Calculated properties

Formula & Case & Theory & Remark & Height z (z = 0 at the top heavy atom of the adsorbate-free surface) [Å] \\
\hline
hydroxylated monoclinic HfO2(-111), with 2.3 terminal OH and 2.3 bridging OH per nm² & F atom (bonded to Mo; F-Mo 1.83 Å; one of 2 alike) of intact adsorbed MoF6, coverage 0.76 per nm² & r²SCAN+rVV10 & partly dissociated, with a bond stretched by over 18% & 2.1 \\
amorphous Al$_{2}$O$_{3}$ with 7.2 F atoms/nm² & Cl atom (bonded to Ta; Cl-Ta 2.26 Å; one of 2 alike) of intact adsorbed TaCl5, adsorbed at a surface density of 0.90 × 10¹⁴ per cm² & r²SCAN+rVV10 & one small patch, and a learned potential made the glass; the surface is metastable, as it has a lower form; a bond of the surface opens & 2.3 \\
clean (100)-oriented MgO surface & N atom (bonded to 2 C and Hf, and to Mg of the surface; N-C 1.46 Å, N-Hf 2.07 Å, N-surface Mg 2.42 Å) of intact adsorbed Hf(NMe2)4, adsorbed at a surface density of 0.71 × 10¹⁴ per cm² & r²SCAN+rVV10 & - & 2.4 \\
bare β-Si3N4(0001) & Cl atom (bonded to Si, and to Si of the surface; Cl-Si 2.20 Å, Cl-surface Si 2.26 Å; one of 2 alike) of intact adsorbed SiCl4, coverage 0.67 per nm² & r²SCAN+rVV10 & the surface is metastable, as it has a lower form; at best metastable, as a reacted form is lower & 1.5 \\
GaAs(110) surface with every topmost Ga capped by one OH and every topmost As by one H & Cl atom (in Cl3Hf; bonded to Hf; Cl-Hf 2.43 Å; one of 2 alike) of the adsorbed product of the step O-H* + HfCl4 → O-HfCl3* + HCl, adsorbed at a surface density of 0.74 × 10¹⁴ per cm² & r²SCAN+rVV10 & the surface is metastable, as it has a lower form; the product may have lower forms & 1.9 \\
ZrO$_{2}$($\bar{1}$11) (monoclinic, hydroxylated, bridging OH at 4.5 nm⁻²) & Xe atom (no bond to the surface) of reacted XeF2 (split into Xe (with no bond to the surface) and 2 × F (on Zr)), adsorbed at a surface density of 0.75 × 10¹⁴ per cm² & r²SCAN+rVV10 & other products may be lower & 2.9 \\
clean Ir(111) surface & O atom (in C4MoO4; bonded to C; O-C 1.17 Å; one of 2 alike) of reacted Mo(CO)6 (split into C4MoO4 (on Ir) and 2 × CO (on Ir)), adsorbed at a surface density of 0.98 × 10¹⁴ per cm² & r²SCAN+rVV10 & other products may be lower & 2.8 \\
dried non-crystalline SiO$_{2}$ with strained, surface-exposed Si and free OH at an areal density of 1.4 nm⁻² & C atom (in C5HF6O2; bonded to 3 F and C; C-F 1.33 to 1.35 Å, C-C 1.55 Å) of reacted hexafluoroacetylacetone (enol) (split into C5HF6O2 (on Si) and H (on O)), adsorbed at a surface density of 0.69 × 10¹⁴ per cm² & r²SCAN+rVV10 & one small patch, and a learned potential made the glass; the surface is metastable, as it has a lower form; other products may be lower & 2.1 \\